First-principles data

## YAgAl (P-62m), (10-10) surface, 12.4 Å film
WC results
remark: doubtful: it includes the strain energy of another functional's geometry
γ_surf: 1.5 J m⁻²